| Crystal | System | Functional | Remark | Result |
|---|---|---|---|---|
| As on Ga's site near the interface of Al2O3 on As-terminated In0.5Ga0.5As(001) | 2.2 Å into the In0.5Ga0.5As from interface 2, the lower As-terminated (001) face of In0.5Ga0.5As against Al2O3, at a site bonded to 4 As | HSE06 | one site in one model | total spin moment in charge state 0 0.00 μB; shortest bond length of the As atom, to As, charge state 0 2.477 Å; intrinsic atomic orbital (IAO) partial charge of As in charge state 0 0.18 e |
| a Ge dangling bond (backed by three Ge) with added H near the interface of GeO2 on Ge(001) (model 2) | 0.0 Å into the Ge from interface 2 | HSE06 | one site in one model | total spin moment in charge state 0 0.00 μB |
| O vacancy near the amorphous Al2O3/β-Ga2O3(-201) interface | 3-coordinated site (all Al) in amorphous Al2O3, 5.4 Å away from interface 2 | HSE06 | one site in one model | total spin moment in charge state +2 0.00 μB; minimum Al–Al distance across the vacancy (q = +2) 3.30 Å |
| Se atom occupying the N lattice site of a freestanding h-BN single layer | - | HSE06 | such sites, shapes and spins missed their lab check | spin magnetic moment per supercell, charge state -1 0.0 μB; d(Se–B) to the nearest neighbour at q = -1 1.99 Å; Bader (QTAIM) charge of the Se atom, q = -1 -0.78 e |
| oxygen-vacancy–sulfur complex near the interface of an amorphous Al2O3 film on amorphous In3GaZn2O8 | 0.4 Å deep in a-Al2O3, measured from interface 1 | HSE06 | one site in one model | total spin moment in charge state +1 1 μB; nearest-neighbor distance of the S atom, to Al, charge state +1 2.404 Å; intrinsic atomic orbital (IAO) partial charge of S in charge state +1 -0.14 e; largest Hirshfeld-projected spin on any one atom, an S atom, charge state +1 0.64 μB |
| substitutional Nb on the Mo site next to Se vacancy in freestanding 2H-MoSe2 monolayer | - | HSE06 | such sites, shapes and spins missed their lab check | spin magnetic moment per supercell, charge state 0 1 μB; d(Nb–Se) to the nearest neighbour at q = 0 2.53 Å; Bader (QTAIM) charge of the Nb atom, q = 0 1.42 e; spin magnetic moment per supercell, charge state -1 0.0 μB; d(Nb–Se) to the nearest neighbour at q = -1 2.54 Å; Bader (QTAIM) charge of the Nb atom, q = -1 1.40 e |
| SiO2 on Si(001) under 1.5% biaxial compression | Si dangling bond (backed by three Si, a centre of the Pb family) near the interface, 0.9 Å deep in Si, measured from interface 1 | HSE06 | one site in one model | total spin moment in charge state +1 0.00 μB; shortest bond length of the Si atom, to Si, charge state +1 2.27 Å; intrinsic atomic orbital (IAO) partial charge of Si in charge state +1 0.15 e |
| free-standing 2H-WS2 monolayer with an Cr interstitial inside the layer | - | HSE06 | the same atoms are lower as another defect; may be a broken-symmetry spin state; such sites, shapes and spins missed their lab check | spin magnetic moment per supercell, charge state +1 1 μB; spin magnetic moment per supercell, charge state 0 0.0 μB; spin magnetic moment per supercell, charge state -1 1 μB |
| Ti on Mo's site in free-standing monolayer 2H-MoS2 | - | HSE06 | the spin is unsure; may be a broken-symmetry spin state; such sites, shapes and spins missed their lab check | spin magnetic moment per supercell, charge state 0 0.0 μB |
| interstitially incorporated H close to where the SiO2 film meets the 4H-SiC(1-100) substrate | 0.9 Å from interface 1 in a-SiO2, bonded to 1 O for q = +1 and to 1 O for q = -1 | HSE06 | one site in one model; the H stays a proton, with its electrons on the stack's own atoms | total spin moment in charge state -1 0.00 μB; nearest-neighbor distance of the H atom, to O, charge state -1 0.981 Å; intrinsic atomic orbital (IAO) partial charge of H in charge state -1 0.37 e |
| substitutional Zn on the W site in freestanding 2H-WSe2 monolayer | - | HSE06 | the spin is unsure; such sites, shapes and spins missed their lab check | spin magnetic moment per supercell, charge state 0 2 μB; spin magnetic moment per supercell, charge state -2 2 μB |
| interstitial H atom near the interface of a HfO2 layer on Si(001) | 2.2 Å into the amorphous HfO2 from interface 1, the upper (001) face of Si against HfO2, bonded to 1 O at charge +1, bonded to 1 Hf + 1 Si at charge -1 | HSE06 | one site in one model; its depth differs with its charge | total spin moment in charge state -1 0.00 μB; nearest-neighbor distance of the H atom, to Si, charge state -1 1.73 Å; intrinsic atomic orbital (IAO) partial charge of H in charge state -1 -0.29 e |
| one Ne atom on defective freestanding ML h-BN (single V_B) | at the vdW adsorption minimum | RPBE-D3(0) on r2SCAN+rVV10 geometries | - | total spin magnetic moment 1 μB; size of the largest atomic moment that opposes the main one (in its PAW sphere) 0.42 μB; size of the largest atomic moment (in its PAW sphere) 0.53 μB |
| an O vacancy with added N near the interface of amorphous Al2O3 on amorphous InGaZn4O7 | 0.2 Å into the amorphous Al2O3 from interface 1 | HSE06 | one site in one model | total spin moment in charge state +2 1 μB; nearest-neighbor distance of the N atom, to O, charge state +2 1.362 Å; intrinsic atomic orbital (IAO) partial charge of N in charge state +2 -0.31 e; largest Hirshfeld-projected spin on any one atom, an N atom, charge state +2 0.64 μB |
| unsaturated Si bond on an Si atom bonded to one Ge, one O and one Si near the interface of HfO2/SiO2 on Si0.75Ge0.25(001) with the in-plane lattice constant of Si | 0.6 Å below interface 1 on the Si0.75Ge0.25 side, top SiO2/Si0.75Ge0.25(001) interface | HSE06 | one site in one model | total spin moment in charge state -1 0.00 μB; nearest-neighbor distance of the Si atom, to O, charge state -1 1.74 Å; intrinsic atomic orbital (IAO) partial charge of Si in charge state -1 0.20 e |
| an adatom of Ni on free-standing monolayer 1T-SnS2 | - | HSE06 | such sites, shapes and spins missed their lab check | spin magnetic moment per supercell, charge state +2 2 μB; d(Ni–S) to the nearest neighbour at q = +2 2.24 Å; vertical height of Ni above the outermost atomic layer of the monolayer, charge state +2 1.15 Å; Bader (QTAIM) charge of the Ni atom, q = +2 0.92 e; spin magnetic moment per supercell, charge state +1 1 μB; d(Ni–S) to the nearest neighbour at q = +1 2.21 Å |
| an N vacancy near the interface of Si2N2O on Si(001) | 0.4 Å into the Si from interface 2, at a site bonded to 3 Si | HSE06 | one site in one model | total spin moment in charge state 0 1 μB; minimum Si–Si distance across the vacancy (q = 0) 2.49 Å; largest Hirshfeld-projected spin on any one atom, an Si atom, charge state 0 0.36 μB |
| free-standing single layer of 1T-ZrS2 with one adsorbed aluminum atom | - | HSE06 | a carrier spreads over the cell; such sites, shapes and spins missed their lab check | spin magnetic moment per supercell, charge state 0 1 μB; d(Al–S) to the nearest neighbour at q = 0 2.60 Å; vertical height of Al above the outermost atomic layer of the monolayer, charge state 0 1.62 Å; Bader (QTAIM) charge of the Al atom, q = 0 1.03 e |
| an O vacancy with 2 Al in place of 2 Hf beside it near the interface of amorphous HfO2 on amorphous In2O3 | 0.0 Å into the amorphous HfO2 from interface 1 | HSE06 | one site in one model | total spin moment in charge state +1 1 μB; largest Hirshfeld-projected spin on any one atom, an O atom, charge state +1 0.54 μB |
| interstitial H near the interface of SiO2 on Si0.75Ge0.25(001) strained to Si | 5.6 Å into the amorphous SiO2 from interface 1, bonded to 1 O at charge +1, bonded to 1 Si at charge -1 | HSE06 | one site in one model | total spin moment in charge state 0 1 μB; intrinsic atomic orbital (IAO) partial charge of H in charge state 0 0.01 e; largest Hirshfeld-projected spin on any one atom, an H atom, charge state 0 0.75 μB |
| an O vacancy with 2 N in place of 2 O beside it near the interface of amorphous Al2O3 on amorphous InGa3Zn2O8 | 0.7 Å into the amorphous Al2O3 from interface 1 | HSE06 | one site in one model | total spin moment in charge state 0 0.00 μB |
| V_O near the interface of SiO2 and Si3N4, with SiO2 on top | 2-coordinated site (all Si) in amorphous SiO2, 0.4 Å away from interface 1 | HSE06 | one site in one model | total spin moment in charge state +2 0.00 μB; minimum Si–Si distance across the vacancy (q = +2) 4.07 Å |
| an O vacancy with added N near the interface of amorphous Al2O3 on amorphous SiO2 | 1.2 Å into the amorphous Al2O3 from interface 1 | HSE06 | one site in one model | total spin moment in charge state 0 1 μB; nearest-neighbor distance of the N atom, to Al, charge state 0 1.859 Å; intrinsic atomic orbital (IAO) partial charge of N in charge state 0 -0.78 e; largest Hirshfeld-projected spin on any one atom, an N atom, charge state 0 0.71 μB |
| Br substituting for Se in free-standing monolayer InSe | - | HSE06 | such sites, shapes and spins missed their lab check | spin magnetic moment per supercell, charge state +1 0.0 μB; d(Br–In) to the nearest neighbour at q = +1 2.84 Å; Bader (QTAIM) charge of the Br atom, q = +1 -0.58 e; spin magnetic moment per supercell, charge state -1 0.0 μB; d(Br–In) to the nearest neighbour at q = -1 2.60 Å; Bader (QTAIM) charge of the Br atom, q = -1 -0.60 e |
| N vacancy with added O near the interface of Al2O3 on GaN(0001) | Ga-face GaN(0001)/Al2O3, interface no. 1, 1.5 Å on the GaN side | HSE06 | one site in one model | total spin moment in charge state 0 1 μB; nearest-neighbor distance of the O atom, to Ga, charge state 0 1.901 Å; intrinsic atomic orbital (IAO) partial charge of O in charge state 0 -0.73 e; largest Hirshfeld-projected spin on any one atom, an Ga atom, charge state 0 0.31 μB |
| oxygen vacancy with 2 incorporated hydrogen atoms near the interface of amorphous HfO2 on amorphous In3GaZn2O8 | 0.0 Å deep in a-HfO2, measured from interface 2 | HSE06 | one site in one model | total spin moment in charge state +2 0.00 μB |
| Si dangling bond (backed by two Si and one O) with added F near the interface of HfO2/SiO2 on Si(001) | 0.6 Å into the silicon from its upper (001) interface with SiO2 (interface 1) | HSE06 | one site in one model | total spin moment in charge state 0 0.00 μB; nearest-neighbor distance of the F atom, to Si, charge state 0 1.602 Å; intrinsic atomic orbital (IAO) partial charge of F in charge state 0 -0.54 e |
| an O vacancy near the interface of amorphous HfO2 on amorphous InGaZnO4 | 3.7 Å into the amorphous HfO2 from interface 1, at a site bonded to 4 Hf | HSE06 | one site in one model | total spin moment in charge state +2 0.00 μB; minimum Hf–Hf distance across the vacancy (q = +2) 3.35 Å |
| free-standing single layer of WSi2N4 with one W atom missing | - | HSE06 | such sites, shapes and spins missed their lab check | spin magnetic moment per supercell, charge state 0 0.0 μB; spin magnetic moment per supercell, charge state -1 1 μB; spin magnetic moment per supercell, charge state -2 2 μB |
| substitutional Co on the Mo site in freestanding 2H-MoTe2 monolayer | - | HSE06 | the spin is unsure; may be a broken-symmetry spin state; such sites, shapes and spins missed their lab check | spin magnetic moment per supercell, charge state +1 0.0 μB; spin magnetic moment per supercell, charge state -1 2 μB |
| V_N near the Si3N4/Si(111) interface | 3-coordinated site (all Si) in amorphous Si3N4, 2.9 Å away from interface 2 | HSE06 | one site in one model | total spin moment in charge state +1 0.00 μB; minimum Si–Si distance across the vacancy (q = +1) 2.31 Å |
| one H atom on free-standing graphene with a six-atom hole (one ring) | in the landing configuration | RPBE-D3(0) on r2SCAN+rVV10 geometries | - | total spin magnetic moment 1 μB; size of the largest atomic moment that opposes the main one (in its PAW sphere) 0.52 μB; size of the largest atomic moment (in its PAW sphere) 0.52 μB |